First-principles data

formula, space group, functional, result, experiment
iron cordierite Fe2Al4Si5O18, -, r²SCAN+U, E_hull 6 meV per atom; density 2.72 g/cm^3, "density 2.77 g/cm³ (sekaninaite, orthorhombic)"
Sr2MnAs2, #72, r²SCAN+rVV10, E_hull 0.0 meV per atom; E_coh 3.88 eV/atom; density 4.69 g/cm^3, -
Ba2LaSbO6, #12, r2SCAN meta-GGA, E_hull 0.0 meV per atom; E_coh 5.62 eV/atom; density 6.49 g/cm^3; SOC-corrected formation energy -2.859 eV/atom, -
BaGa2SiS6, #1, r2SCAN meta-GGA, E_hull 0.0 meV per atom; E_coh 4.24 eV/atom; density 3.55 g/cm^3, "BaGa2SiS6 (trigonal, R3): density 3.622 g/cm³ (calculated from lattice parameters, X-ray)"